Calculated properties

According to transition-state theory with Eckart tunneling on ωB97M-V//ωB97X-D3(BJ), the gas-phase formation of AlHCl$_{2}$ and CH$_{4}$ from AlH(CH$_{3}$)Cl and HCl by protonolysis (remark: this method missed its lab check on rates) has a log10 of the reaction probability per collision (100 °C, high-pressure limit) of -5.7, a log10 of the reaction probability per collision (200 °C, high-pressure limit) of -5.4, a log10 of the reaction probability per collision (300 °C, high-pressure limit) of -5.1 and a log10 of the reaction probability per collision (400 °C, high-pressure limit) of -4.9. At the transition-state theory with Eckart tunneling on ωB97M-V//ωB97X-D3(BJ) level, the gas-phase abstraction AlH(CH3)2 + O → AlH(CH2)(CH3) + OH (remark: in ωB97M-V at 300 °C it's limited by collisions, so only an upper bound; overstated, as the saddle lies below the reactants; the pair may be trapped as a complex) shows a log10 of the reaction probability per collision (100 °C, high-pressure limit) of 0.0, a log10 of the reaction probability per collision (200 °C, high-pressure limit) of 0.0, a log10 of the reaction probability per collision (300 °C, high-pressure limit) of 0.0 and a log10 of the reaction probability per collision (400 °C, high-pressure limit) of 0.0. According to transition-state theory with Eckart tunneling on ωB97M-V//ωB97X-D3(BJ), the gas-phase protolysis SiH(OCH3)3 + H2 → SiH2(OCH3)2 + CH3OH (remark: this method missed its lab check on rates) has a log10 of the reaction probability per collision (100 °C, high-pressure limit) of -34.2, a log10 of the reaction probability per collision (200 °C, high-pressure limit) of -27.9, a log10 of the reaction probability per collision (300 °C, high-pressure limit) of -23.7 and a log10 of the reaction probability per collision (400 °C, high-pressure limit) of -20.8. At the transition-state theory with Eckart tunneling on ωB97M-V//ωB97X-D3(BJ) level, HfF$_{4}$ + BCl$_{3}$ → HfClF$_{3}$ + BCl$_{2}$F (gas-phase ligand exchange) (remark: not checked against measurements; overstated, as the saddle lies below the reactants) shows a log10 of the reaction probability per collision (100 °C, high-pressure limit) of -2.3, a log10 of the reaction probability per collision (200 °C, high-pressure limit) of -2.7, a log10 of the reaction probability per collision (300 °C, high-pressure limit) of -2.9 and a log10 of the reaction probability per collision (400 °C, high-pressure limit) of -3.1. According to transition-state theory with Eckart tunneling on ωB97M-V//ωB97X-D3(BJ), ZrCl$_{4}$ + GeH$_{4}$ → ZrHCl$_{3}$ + GeH$_{3}$Cl (gas-phase ligand exchange) (remark: not checked against measurements) has a log10 of the reaction probability per collision (100 °C, high-pressure limit) of -23.6, a log10 of the reaction probability per collision (200 °C, high-pressure limit) of -19.4, a log10 of the reaction probability per collision (300 °C, high-pressure limit) of -16.6 and a log10 of the reaction probability per collision (400 °C, high-pressure limit) of -14.6. According to transition-state theory with Eckart tunneling on ωB97M-V//ωB97X-D3(BJ), the gas-phase formation of GeH(OH)$_{3}$ and H$_{2}$ from GeH$_{2}$(OH)$_{2}$ and H$_{2}$O by protonolysis (remark: this method missed its lab check on rates) has a log10 of the reaction probability per collision (100 °C, high-pressure limit) of -25.0, a log10 of the reaction probability per collision (200 °C, high-pressure limit) of -20.8, a log10 of the reaction probability per collision (300 °C, high-pressure limit) of -18.0 and a log10 of the reaction probability per collision (400 °C, high-pressure limit) of -16.0. At the transition-state theory with Eckart tunneling on ωB97M-V//ωB97X-D3(BJ) level, the gas-phase oxidative addition Ru(acac)2(CO) + HI → RuH(acac)2I(CO) (acac: acetylacetonate) (remark: this method missed its lab check on rates; may be far slower at low pressure) shows a log10 of the reaction probability per collision (100 °C, high-pressure limit) of -7.7, a log10 of the reaction probability per collision (200 °C, high-pressure limit) of -7.0, a log10 of the reaction probability per collision (300 °C, high-pressure limit) of -6.6 and a log10 of the reaction probability per collision (400 °C, high-pressure limit) of -6.2. According to transition-state theory with Eckart tunneling on ωB97M-V//ωB97X-D3(BJ), the gas-phase formation of Ta(NH$_{2}$)$_{3}$Cl$_{2}$ and CH$_{4}$ from Ta(CH$_{3}$)(NH$_{2}$)$_{2}$Cl$_{2}$ and NH$_{3}$ by protonolysis (remark: this method missed its lab check on rates) has a log10 of the reaction probability per collision (100 °C, high-pressure limit) of -11.3, a log10 of the reaction probability per collision (200 °C, high-pressure limit) of -10.2, a log10 of the reaction probability per collision (300 °C, high-pressure limit) of -9.4 and a log10 of the reaction probability per collision (400 °C, high-pressure limit) of -8.8. According to transition-state theory with Eckart tunneling on ωB97M-V//ωB97X-D3(BJ), the oxidative addition RhH(PF$_{3}$)$_{3}$(g) + H$_{2}$O(g) → RhH$_{2}$(OH)(PF$_{3}$)$_{3}$(g) (remark: this method missed its lab check on rates; may be far slower at low pressure) has a log10 of the reaction probability per collision (100 °C, high-pressure limit) of -23.3, a log10 of the reaction probability per collision (200 °C, high-pressure limit) of -19.4, a log10 of the reaction probability per collision (300 °C, high-pressure limit) of -16.8 and a log10 of the reaction probability per collision (400 °C, high-pressure limit) of -14.9. According to transition-state theory with Eckart tunneling on ωB97M-V//ωB97X-D3(BJ), the gas-phase abstraction Sc(Me-amd)Cp2 + H → Sc(CH3NC(CH3)NCH2)Cp2 + H2 (Me-amd: N,N'-dimethylacetamidinate) (remark: not checked against measurements) has a log10 of the reaction probability per collision (100 °C, high-pressure limit) of -4.3, a log10 of the reaction probability per collision (200 °C, high-pressure limit) of -4.0, a log10 of the reaction probability per collision (300 °C, high-pressure limit) of -3.8 and a log10 of the reaction probability per collision (400 °C, high-pressure limit) of -3.6. At the transition-state theory with Eckart tunneling on ωB97M-V//ωB97X-D3(BJ) level, the gas-phase protolysis ZrCl4 + PH3 → Zr(PH2)Cl3 + HCl (remark: this method missed its lab check on rates) shows a log10 of the reaction probability per collision (100 °C, high-pressure limit) of -24.5, a log10 of the reaction probability per collision (200 °C, high-pressure limit) of -20.0, a log10 of the reaction probability per collision (300 °C, high-pressure limit) of -17.0 and a log10 of the reaction probability per collision (400 °C, high-pressure limit) of -14.9. According to transition-state theory with Eckart tunneling on ωB97M-V//ωB97X-D3(BJ), the gas-phase abstraction MoHCp(CO)3 + CH3 → MoCp(CO)3 + CH4 (remark: not checked against measurements; overstated, as the saddle lies below the reactants) has a log10 of the reaction probability per collision (100 °C, high-pressure limit) of -3.6, a log10 of the reaction probability per collision (200 °C, high-pressure limit) of -3.6, a log10 of the reaction probability per collision (300 °C, high-pressure limit) of -3.5 and a log10 of the reaction probability per collision (400 °C, high-pressure limit) of -3.5. At the transition-state theory with Eckart tunneling on ωB97M-V//ωB97X-D3(BJ) level, the gas-phase protolysis TiCp(OH)2Cl + H2O → TiCp(OH)3 + HCl (remark: this method missed its lab check on rates) shows a log10 of the reaction probability per collision (100 °C, high-pressure limit) of -9.2, a log10 of the reaction probability per collision (200 °C, high-pressure limit) of -8.4, a log10 of the reaction probability per collision (300 °C, high-pressure limit) of -7.9 and a log10 of the reaction probability per collision (400 °C, high-pressure limit) of -7.6. At the transition-state theory with Eckart tunneling on ωB97M-V//ωB97X-D3(BJ) level, the gas-phase formation of VOCl$_{2}$I and HCl from VOCl$_{3}$ and HI by protonolysis (remark: this method missed its lab check on rates) shows a log10 of the reaction probability per collision (100 °C, high-pressure limit) of -14.2, a log10 of the reaction probability per collision (200 °C, high-pressure limit) of -12.0, a log10 of the reaction probability per collision (300 °C, high-pressure limit) of -10.5 and a log10 of the reaction probability per collision (400 °C, high-pressure limit) of -9.4. At the transition-state theory with Eckart tunneling on ωB97M-V//ωB97X-D3(BJ) level, the gas-phase activation of H$_{2}$O by Ir(Me-amd)(CO)$_{2}$ to give the oxidative addition product IrH(Me-amd)(OH)(CO)$_{2}$ (Me-amd: N,N'-dimethylacetamidinate) (remark: this method missed its lab check on rates; may be far slower at low pressure) shows a log10 of the reaction probability per collision (100 °C, high-pressure limit) of -26.0, a log10 of the reaction probability per collision (200 °C, high-pressure limit) of -21.5, a log10 of the reaction probability per collision (300 °C, high-pressure limit) of -18.6 and a log10 of the reaction probability per collision (400 °C, high-pressure limit) of -16.4. At the transition-state theory with Eckart tunneling on ωB97M-V//ωB97X-D3(BJ) level, the gas-phase reaction MoH2Cp2 + SiCl(OSiH3)3 → MoHCp2Cl + SiH(OSiH3)3 (second reactant: a molecular model of a chloride; surface modeled: silica) (remark: not checked against measurements; another path may be far faster) shows a log10 of the reaction probability per collision (100 °C, high-pressure limit) of -27.4, a log10 of the reaction probability per collision (200 °C, high-pressure limit) of -23.1, a log10 of the reaction probability per collision (300 °C, high-pressure limit) of -20.3 and a log10 of the reaction probability per collision (400 °C, high-pressure limit) of -18.3.